Calculated properties

When HgBe4Se5 (Pna21, #33) is calculated with r2SCAN+rVV10, the calculated direct band gap is 2.65 eV.